Task: estimate the DFT (PBEsol) result for PdZrSrTe3(010) in P21/m (thickness t = 6.2 Å).
Answer: surface energy σ 0.76 J/m2

Task: estimate the r2SCAN meta-GGA result for substitutional iron on the manganese site in RhMnBaP2 in I-4m2 (sublattice concentration 1/5).
Answer: a-axis lattice constant 3.928 angstrom, c 12.40 angstrom, average distance from the dopant site to its 4 nearest neighbors 2.281 angstrom and ΔV_atom/V_atom -0.231 %

Q: What does PBEsol+SOC give for Sn substituting for Pt in PtIn2 in Fm-3m (1 in 8)?
A: The N(E) within ~0.4 eV of EF is 0.382 states/eV per atom.

Q: What does HSE06 hybrid DFT give for a neutral missing yttrium atom (site 1 of 2) in Y4SnC2Bi in P-6m2 (supercell size: 32 atoms, reference: pure elements) (remark: doubtful: it includes the strain energy of another functional's geometry)?
A: The energy of formation is 5.04 eV.

Q: What does DFT-LDA give for Pt2ScY in Fm-3m?
A: The N(E) within ~0.4 eV of EF is 0.630 states/eV per atom.

Task: estimate the r2SCAN meta-GGA result for As substituting for Te (3-fold site) in AgTe3I in Pmna (1 in 24).
Answer: a-axis lattice constant 16.50 angstrom, unit cell dimension b 4.881 angstrom, c 8.903 angstrom, average distance from the dopant site to its 3 nearest neighbors 2.589 angstrom and ΔV_atom/V_atom -1.292 %

Task: estimate the HSE06 hybrid DFT result for a neutral Al-on-P antisite (site 2 of 5) in AlB6P5As2 in Cm (42-atom cell).
Answer: N(E) within ~0.4 eV of EF 0.062 states/eV per atom

Q: What does r2SCAN meta-GGA give for a neutral missing lanthanum atom in NiLaGe in P63/mmc (periodic cell with 24 atoms)?
A: The N(E) within ~0.4 eV of EF is 0.923 states/eV per atom.

Task: estimate the DFT (PBEsol) result for substitutional lanthanum on the strontium site in SrGeOSe2 in P212121 (sublattice concentration 1/8).
Answer: substitution energy 0.45 eV

Q: What does PET-MAD-S 1.6+D3(BJ) (machine-learned potential) give for ZnBeSe2 in Pmc21?
A: The K0 is 71 GPa.

Task: estimate the DFT (PBEsol) result for Fe4ScLuC4 in F222.
Answer: mean atomic volume 10.4 Å3/atom

Task: estimate the HSE03 result for substitutional tantalum on the titanium site (site 2 of 3) in Ti10Ge7 in P-31m (sublattice concentration 1/20).
Answer: N(E) within ~0.4 eV of EF 0.532 states/eV per atom